DFT results

With HSE06, we obtain for KHSe (R3m, rhombohedral) a formation enthalpy of -0.8 eV/atom. Experiment gives KHSe (R-3m) a formation enthalpy of -35.9 kcal/mol (298 K). Calculations on Ti2NiSi2 (P4/mbm, tetragonal) with PBEsol (remark: without LO-TO splitting) yield a maximum zone-center phonon frequency (no LO-TO splitting) of 479 cm⁻¹.